GGA-PBEsol predicts that neutral antisite Mo on the Zr sublattice in Zr2Mo3Si4 [P2_1/c] (supercell of 36 atoms) has a density of states within about 0.4 eV of the Fermi energy of 0.617 states/eV per atom.
DFT-LDA predicts that BaSrCo4O6 [C2/m] has a density of states within about 0.4 eV of the Fermi energy of 0.933 states/eV per atom, a spin polarisation near the Fermi level of -65.43 % and a maximum local spin moment of 1.446 Bohr magnetons.
vdW-DF-C09 predicts that substitutional La on the Ca site in Ca2RuIr3Si4 [P-4m2] (sublattice concentration 1/8) has a density of states within about 0.4 eV of the Fermi energy of 0.459 states/eV per atom.
HISS gives substitutional Sn on the Ga site in YPd5Ga [P4/mmm] (sublattice concentration 1/4) a density of states within about 0.4 eV of the Fermi energy of 0.204 states/eV per atom.
rev-vdW-DF2 predicts that a neutral P vacancy (5-fold site) in Ca2Ni4ZnP3 [P-4m2] (supercell of 30 atoms) has a density of states within about 0.4 eV of the Fermi energy of 0.494 states/eV per atom.
TM predicts that a neutral Al vacancy in Ba2CaPt7Al2 [R-3m] (supercell of 48 atoms) has a density of states within about 0.4 eV of the Fermi energy of 0.401 states/eV per atom.
vdW-DF-cx predicts that substitutional La on the Sr site in Sr2PdCuAs2 [P-6m2] (sublattice concentration 1/8) (remark: doubtful) has a density of states within about 0.4 eV of the Fermi energy of 0.216 states/eV per atom.
r²SCAN gives substitutional Sc on the Ti site in TiMnCoPt [F-43m] (sublattice concentration 1/8) a density of states within about 0.4 eV of the Fermi energy of 0.439 states/eV per atom, a spin polarisation near the Fermi level of 52.52 %, a total spin moment ms of the cell of 46.48 Bohr magnetons and a maximum local spin moment of 3.879 Bohr magnetons.
GGA-PBEsol gives a neutral In vacancy (site 2 of 3) in Pd6CuIn5 [C2/m] (supercell of 24 atoms) a density of states within about 0.4 eV of the Fermi energy of 0.390 states/eV per atom.
GGA-PBEsol gives BaSrNiSbO6 [F-43m] a density of states within about 0.4 eV of the Fermi energy of 0.318 states/eV per atom, a Hill shear modulus of 93.90 GPa, an E_VRH of 234.9 GPa, a maximum phonon frequency at Γ (simulation cell) of 669.4 cm^-1, a ν_VRH of 0.251 and a longitudinal acoustic velocity (polycrystalline average) of 6.469 km/s.
r²SCAN+rVV10 predicts that FePt4Ni3 [I4/mmm] has a density of states within about 0.4 eV of the Fermi energy of 0.820 states/eV per atom, a spin polarisation near the Fermi level of -59.75 % and a maximum local spin moment of 3.451 Bohr magnetons.
r²SCAN+SOC predicts that a neutral W vacancy (site 3 of 3) in TaW7 [P-4m2] (supercell of 32 atoms) has a density of states within about 0.4 eV of the Fermi energy of 0.530 states/eV per atom.